DFT results

At the r2SCAN+rVV10 level, H2I2Si (space group #42) shows a density of 3.60 g/cm³, an energy relative to competing phases of -7 meV atom⁻¹ and a cohesion energy of 2.71 eV atom⁻¹.
At the r2SCAN+rVV10 level, RbBrF2 (space group R-3m) shows a density of 3.24 g/cm³, an energy relative to competing phases of -6 meV atom⁻¹ and a cohesion energy of 2.91 eV atom⁻¹.
At the r²SCAN level, B2C2O7 (space group #155) shows a density of 2.38 g/cm³, an energy relative to competing phases of 95 meV atom⁻¹ and a cohesion energy of 6.12 eV atom⁻¹.
At the r²SCAN level, SnCN2 (space group Pna21) shows a density of 3.84 g/cm³ and a cohesion energy of 4.99 eV atom⁻¹.
At the GGA-PBEsol level, Lu2S (space group #164) shows a density of 9.34 g/cm³ and a DOS at the Fermi level of 0.85 per eV per atom.
According to r²SCAN, AsReTe (space group #31) has a density of 10.72 g/cm³, an energy relative to competing phases of 130 meV atom⁻¹ and a cohesion energy of 4.25 eV atom⁻¹.
At the r²SCAN level, H3Hf2Nb3 (space group #129) shows a density of 10.12 g/cm³, an energy relative to competing phases of 23 meV atom⁻¹, a cohesion energy of 5.18 eV atom⁻¹ and a DOS at the Fermi level of 0.71 per eV per atom.
According to r²SCAN, Ba2La2Sb3 (space group #199) has a density of 5.95 g/cm³, an energy relative to competing phases of 55 meV atom⁻¹, a cohesion energy of 4.12 eV atom⁻¹ and a DOS at the Fermi level of 0.51 per eV per atom.
At the r²SCAN level, CaN2Nb (space group #166) shows a density of 5.52 g/cm³, an energy relative to competing phases of 15 meV atom⁻¹ and a DOS at the Fermi level of 0.41 per eV per atom.
According to r²SCAN, HfN3NaZr (space group #12) has a density of 7.59 g/cm³ and a cohesion energy of 6.17 eV atom⁻¹.
At the r2SCAN+rVV10 level, Al2S2Te (space group #44) shows a density of 3.32 g/cm³ and a cohesion energy of 4.18 eV atom⁻¹.
According to r²SCAN, AuH2ISr2 (space group #99) has a density of 5.92 g/cm³ and a cohesion energy of 3.12 eV atom⁻¹.
At the r²SCAN level, AuCuNa4 (space group #97) shows a density of 4.04 g/cm³, a cohesion energy of 2.00 eV atom⁻¹ and a DOS at the Fermi level of 0.314 per eV per atom.
According to r²SCAN, CaCs2H6Sn (space group #99) has a density of 3.37 g/cm³ and a cohesion energy of 2.29 eV atom⁻¹.
According to rev-vdW-DF2, F2Sn (space group #15) has a density of 4.87 g/cm³ and an energy relative to competing phases of -42 meV atom⁻¹. In experiments on F2Sn (monoclinic, C2/c), the density is 4.85 g/cm³.
At the r²SCAN level, W3Pt (space group P63/mmc) shows a density of 19.71 g/cm³, an energy relative to competing phases of 220 meV atom⁻¹, a cohesion energy of 7.31 eV atom⁻¹ and a DOS at the Fermi level of 1.15 per eV per atom.
At the r²SCAN level, FH3Li4 (space group #156) shows a density of 1.05 g/cm³, an energy relative to competing phases of 38 meV atom⁻¹ and a cohesion energy of 2.88 eV atom⁻¹.
According to r2SCAN+rVV10, AgKTe (space group #129) has a density of 5.11 g/cm³, an energy relative to competing phases of 15 meV atom⁻¹ and a cohesion energy of 2.93 eV atom⁻¹.
At the GGA-PBEsol level, C2K3Pd (space group #47) shows a density of 2.13 g/cm³ and a DOS at the Fermi level of 0.26 per eV per atom.
According to r²SCAN, BiCaH (space group #129) has a density of 5.67 g/cm³, a cohesion energy of 2.76 eV atom⁻¹ and a DOS at the Fermi level of 0.22 per eV per atom.
According to r2SCAN+rVV10, Sc3ReC4 (space group Immm) has a density of 6.64 g/cm³, an energy relative to competing phases of 75 meV atom⁻¹, a cohesion energy of 6.99 eV atom⁻¹ and a DOS at the Fermi level of 0.17 per eV per atom.
According to r²SCAN, SnZr3 (space group #221) has a density of 7.31 g/cm³, an energy relative to competing phases of 30 meV atom⁻¹, a cohesion energy of 5.48 eV atom⁻¹ and a DOS at the Fermi level of 0.98 per eV per atom.
According to r²SCAN, BiLi3O4 (space group #136) has a density of 6.08 g/cm³, an energy relative to competing phases of -38 meV atom⁻¹ and a cohesion energy of 3.97 eV atom⁻¹.
At the r2SCAN+rVV10 level, F4Hg2Zn (space group #15) shows a density of 8.34 g/cm³, an energy relative to competing phases of 66 meV atom⁻¹ and a cohesion energy of 2.80 eV atom⁻¹.